Formula & Symmetry & System & Functional & Calculated band gap [eV] \\
\hline
TiSnO4 & I-4m2, #119 & (100) slab, 3.9-Å-thick slab & AM05 & 2.60 \\
tetragonal KNbO3 & - & - & LDA (VWN) & 1.53 \\